Computed values

compound & case & method & remark & standard Gibbs energy difference (products − reactants) at 25 °C [kJ/mol] \\
\hline
aqueous conversion of [Sb(H3SiO4)(OH)2] (trigonal pyramidal, singlet, ligand bound by 1 O, protonated at O ×3) to [Sb(H3SiO4)(OH)2(H2O)] (seesaw, singlet, ligand bound by 1 O, protonated at O ×3) & balanced by liquid water; ligand, in any protonation state: silicate & PBE0-D3(BJ)/SMD//B3LYP-D4 with no outer waters & not checked against measurements & 10.8 \\
aqueous conversion of [Ce(CH4N2O)(H2O)7]³⁺ (dodecahedral, doublet, ligand bound by 1 carbonyl O) to [Ce(CH4N2O)(H2O)8]³⁺ (capped square antiprismatic, doublet, ligand bound by 1 carbonyl O) & balanced by liquid water; ligand, in any protonation state: urea & LC-ωPBE-D3(BJ)/SMD//B3LYP-D4 with no outer waters & not checked against measurements & 5.2 \\
aqueous conversion of [Ru(H2PO4)(OH)3(H2O)2] (octahedral, triplet, ligand bound by 1 phosphoryl O, protonated at phosphoryl O ×2) to [Ru(H2PO4)(OH)3(H2O)] (trigonal bipyramidal, singlet, ligand bound by 1 phosphoryl O, protonated at phosphoryl O ×2) & balanced by liquid water; ligand, in any protonation state: phosphate & r2SCAN-D4/SMD//B3LYP-D4 with no outer waters & not checked against measurements & 19.9 \\
the aqueous conversion of [Ru(C2H5O7P2)(OH)(H2O)2] (octahedral, triplet, ligand bound by 1 alcohol O and 2 phosphoryl O, protonated at phosphoryl O ×2) to [Ru(C2H6O7P2)(OH)2(H2O)] (trigonal bipyramidal, singlet, ligand bound by 1 alcohol O and 1 phosphoryl O, protonated at phosphoryl O ×3) & balanced by liquid water; ligand, in any protonation state: 1-hydroxyethane-1,1-diphosphonate & PBE0-D3(BJ)/SMD//B3LYP-D4 with no outer waters & not checked against measurements & 36.7 \\
the aqueous conversion of [TiO(C2H6O2)(H2O)3]²⁺ (distorted octahedral, singlet, ligand bound by 2 alcohol OH, protonated at coordinated alcohol O ×2) to [Ti(C2H5O2)(OH)(H2O)4]²⁺ (octahedral, singlet, ligand bound by 1 alcohol O, protonated at alcohol O) & balanced by liquid water; ligand, in any protonation state: ethylene glycol & LC-ωPBE-D3(BJ)/SMD//B3LYP-D4 with no outer waters & not checked against measurements & 17.7 \\
aqueous conversion of [Sn(H3SiO4)(OH)(H2O)2] (seesaw, singlet, ligand bound by 1 O, protonated at O ×3) to [Sn(H4SiO4)(OH)2(H2O)] (seesaw, singlet, ligand bound by 1 OH, protonated at O ×3 and coordinated O) & balanced by liquid water; ligand, in any protonation state: silicate & LC-ωPBE-D3(BJ)/SMD//B3LYP-D4 with no outer waters & not checked against measurements & 17.7 \\
aqueous conversion of [Co(C6H6NO6)(H2O)2]⁻ (distorted octahedral, quartet, ligand bound by 1 amine N and 3 carboxyl O) to [Co(C6H6NO6)(H2O)3]⁻ (capped octahedral, quartet, ligand bound by 1 amine N and 3 carboxyl O) & balanced by liquid water; ligand, in any protonation state: nitrilotriacetate & LC-ωPBE-D3(BJ)/SMD//B3LYP-D4 with no outer waters & not checked against measurements & 21.0 \\
aqueous conversion of [La(C2O4)2(H2O)4]⁻ (dodecahedral, singlet, ligand bound by 4 carboxyl O) to [La(C2O4)2(H2O)3]⁻ (pentagonal bipyramidal, singlet, ligand bound by 4 carboxyl O) & balanced by liquid water; ligand, in any protonation state: oxalate & PBE0-D3(BJ)/SMD//B3LYP-D4 with no outer waters & not checked against measurements & 0.1 \\